At the ωB97X-D3(BJ) level, gaseous SiF4(NH3) (name: amminetetrafluorosilicon) shows a r(Si-F) (center to ligand) of 1.607 Å, a d(Si–N) of 2.087 Å, a smallest ∠(F–Si–F) of 97 deg, a largest fluorine–silicon–fluorine bond angle of 118 deg, a smallest ∠(F–Si–N) of 83 deg and a maximum F–Si–N valence angle of 180 deg.
According to ωB97X-D3(BJ), gaseous SiFClI⁻ (singlet, anion of: chlorofluoroiodosilyl radical) has a d(Si–F) of 1.651 Å, a d(Si–Cl) of 2.192 Å, a d(Si–I) of 2.642 Å, a θ_Cl-Si-F of 97 deg, a θ_Cl-Si-I of 97 deg and a θ_F-Si-I of 96 deg.
According to B3LYP-D4/C-PCM, the second transition state in the aqueous cleavage of the Si-F bond of Si(OH)2F-F by OH⁻ (3 further explicit waters, etchant at 1 mol/L, associative path; at this point: Si-F breaks) has a Si-F bond distance (bond to the leaving group) of 2.188 Å and an abs(ν_imag) of 178 1/cm.
According to PBE0-D3(BJ), gaseous SiF3I has a d(Si-F), centre to ligand of 1.570 Å, a d(Si-I), centre to ligand of 2.384 Å, a central Si atomic charge from intrinsic atomic orbitals of 1.75 e and a q_Bader(Si), central atom of 3.12 e.
According to ωB97X-D3(BJ), the entrance-channel complex of the gas-phase AlF₃ + SiH₂I₂ → AlF₂I + SiH₂FI exchange reaction (total electron spin 0) has a r(Si–F) for the bond made in the reaction of 2.83 Å and a Si–F Mayer BO (bond made in the reaction) of 0.06.
According to B3LYP-D4/C-PCM, the third transition state in the aqueous cleavage of the Si-F bond of SiH2(SiH3)-F (a cluster model of silicon after a halogen's etch) by water (3 further explicit waters, in pure water, associative path; at this point: Si-F breaks and 2 H transfers) has a Si-F bond distance (bond to the leaving group) of 1.970 Å and an abs(ν_imag) of 564 1/cm.
According to B3LYP-D4/C-PCM, the second transition state in the aqueous cleavage of the Si-F bond of SiH2(SiH3)-F (a cluster model of silicon after a halogen's etch) by OH⁻ (3 further explicit waters, etchant at 1 mol/L, associative path; at this point: Si-F breaks) has a Si-F bond distance (bond to the leaving group) of 2.153 Å and an abs(ν_imag) of 115 1/cm.
At the ωB97X-D3(BJ) level, the gas-phase reaction MoOF4 + SiH(OSiH3)3 → MoH(O)F3 + SiF(OSiH3)3 (second reactant: a molecular model of a hydride; surface modeled: silica) shows an interatomic distance R(Si-F) of the newly created bond in the second product of 1.58 Å, a Mayer's bond order for the new silicon-fluorine bond in the second-listed product of 1.22 and a Hirshfeld partial charge on Si at the reaction center of the second product of 0.63 e.
According to ωB97X-D3(BJ), gaseous SiF3(StBu) (name: (tert-butanethiolato)trifluorosilane) has a r(Si-F) (center to ligand) of 1.585 Å, a d(Si–S) of 2.075 Å, a smallest ∠(F–Si–F) of 105 deg, a largest fluorine–silicon–fluorine bond angle of 108 deg, a smallest ∠(F–Si–S) of 108 deg and a maximum F–Si–S valence angle of 115 deg.
At the ωB97X-D3(BJ) level, gaseous SiF2(NiPr2) (name: (diisopropylamido)difluorosilicon) shows a r(Si-F) (center to ligand) of 1.608 Å, a d(Si–N) of 1.704 Å, a ∠F–Si–F of 107 deg, a smallest ∠(F–Si–N) of 108 deg and a maximum F–Si–N valence angle of 109 deg.
At the ωB97X-D3(BJ) level, the ligand-exchange pathway from SiF₄ + Al(CH₃)₃ to SiF₃CH₃ + Al(CH₃)₂F in the gas phase shows a Si–F interatomic distance for the bond that reacts in the first reactant of 1.57 Å, a MBO(Si–F) for the reacting bond in the first reactant of 1.20, a q(Si) (Hirshfeld, reactant 1) of 0.69 e, a separation between the Al and C atoms of the second reactant's reacting bond of 1.96 Å, a Mayer bond order of the reacting Al-C bond in the second reactant of 1.05 and a q(Al) (Hirshfeld, second reactant) of 0.59 e.
At the B3LYP-D4/C-PCM level, the intermediate in the aqueous cleavage of the Si-F bond of Si(OH)F2-F by OH⁻ (3 further explicit waters, etchant at 1 mol/L, associative path; at this point: adduct) shows a Si-F bond distance (bond to the leaving group) of 1.647 Å.
At the ωB97X-D3(BJ) level, the gas-phase transition state leading from WF₆ and cyclic OSiH₂OSiH₂OSiH₂ to W(OSiH₂OSiH₂OSiH₂F)F₅ (singlet path; second reactant: a molecular model of a siloxane ring of three Si; surface modeled: silica) shows a Si···F separation in the nascent bond of 1.82 Å and a Mayer bond order between the bond-forming Si and F atoms of 0.58.
At the ωB97X-D3(BJ) level, gaseous SiFCl2Br⁻ (doublet, anion of: bromodichlorofluorosilane) shows a d(Si–F) of 1.621 Å, a shortest distance from the central silicon atom to a ligand chlorine atom of 2.111 Å, a longest Si–Cl distance from the central atom to a ligand of 2.218 Å, a d(Si–Br) of 2.468 Å, a smallest ∠(Br–Si–Cl) of 99 deg and a maximum Br–Si–Cl valence angle of 156 deg.
At the ωB97X-D3(BJ) level, the transition state for the gas-phase silylation reaction WOF₄ + Si₂H₆ → WO(SiH₃)F₃ + SiH₃F (singlet-state reaction) shows a Si···F separation in the nascent bond of 3.11 Å and a Mayer bond order between the bond-forming Si and F atoms of 0.03.
According to B3LYP-D4/C-PCM, the intermediate in the aqueous cleavage of the Si-F bond of Si(OSiH3)3-F (a cluster model of fluorinated SiO2) by NH3 (3 further explicit waters, etchant at 1 mol/L, associative path; at this point: adduct) has a Si-F bond distance (bond to the leaving group) of 1.731 Å, a length of the new Si-N bond of 1.929 Å and an entering group–reaction centre–leaving group bond angle of 179 deg.
At the B3LYP-D4/C-PCM level, the first intermediate in the aqueous cleavage of the Si-F bond of Si(OSiH3)(OH)2-F (a cluster model of fluorinated SiO2) by water (3 further explicit waters, in pure water, associative path; at this point: adduct) shows a Si-F bond distance (bond to the leaving group) of 1.715 Å.
At the B3LYP-D4/C-PCM level, the first transition state in the aqueous cleavage of the Si-F bond of Si(OH)3-F by water (helped by H3PO4) (3 further explicit waters, etchant at 1 mol/L, associative path; at this point: Si-O forms) shows a Si-F bond distance (bond to the leaving group) of 1.642 Å, an abs(ν_imag) of 140 1/cm, an interatomic distance r(Si-O) for the developing bond of 2.292 Å and a ∠(forming bond, bond to LG) of 177 deg.
According to B3LYP-D4/C-PCM, the second intermediate in the aqueous cleavage of the Si-F bond of Si(OH)3-F by water (helped by NH4⁺) (3 further explicit waters, etchant at 1 mol/L, associative path; at this point: adduct) has a Si-F bond distance (bond to the leaving group) of 1.733 Å.
According to ωB97X-D3(BJ), gaseous SiF2(OSiH3) (name: difluoro(siloxo)silicon) has a r(Si-F) (center to ligand) of 1.593 Å, a r(Si-O) (center to ligand) of 1.613 Å, a F-Si-F angle (at the central atom) of 107 degrees, a smallest F-Si-O angle (at the central atom) of 108 degrees and a largest F-Si-O angle (at the central atom) of 110 degrees.
According to ωB97X-D3(BJ), the saddle point of the gas-phase HF + Si(OCH₃)(OSiH₃)₃ → CH₃OH + SiF(OSiH₃)₃ reaction (singlet path; second reactant: a molecular model of a methoxy group; surface modeled: silica) has a Si···F separation in the nascent bond of 2.09 Å and a Mayer bond order between the bond-forming Si and F atoms of 0.44.
According to ωB97X-D3(BJ), the product complex (PC) for the ligand exchange IrF₆(g) + SiH₂Cl₂(g) → IrHF₅(g) + SiHCl₂F(g) (on the quartet potential energy surface) has a r(Si–F) for the bond made in the reaction of 1.58 Å and a Si–F Mayer BO (bond made in the reaction) of 1.16.
According to ωB97X-D3(BJ), the gas-phase reaction MoOF4 + SiH(NH2)3 → MoH(O)F3 + SiF(NH2)3 (second reactant: a molecular model of a hydride on nitride; surface modeled: silicon nitride) has an interatomic distance R(Si-F) of the newly created bond in the second product of 1.61 Å, a Mayer's bond order for the new silicon-fluorine bond in the second-listed product of 1.09 and a q_Hirshfeld(Si) in product 2 of 0.50 e.
According to ωB97X-D3(BJ), gaseous SiFBr3⁻ (doublet, anion of: tribromofluorosilane) has a d(Si–F) of 1.619 Å, a shortest distance from the central silicon atom to a ligand bromine atom of 2.287 Å, a longest Si–Br distance from the central atom to a ligand of 2.427 Å, a smallest ∠(Br–Si–Br) of 101 deg, a largest bromine–silicon–bromine bond angle of 153 deg and a smallest ∠(Br–Si–F) of 95 deg.
According to ωB97X-D3(BJ), the transition state for gas-phase ligand exchange between RuF₅ and SiH₂Cl₂ to give RuHF₄ and SiHCl₂F (quartet path) has a Si···F separation in the nascent bond of 2.05 Å and a Mayer bond order between the bond-forming Si and F atoms of 0.38.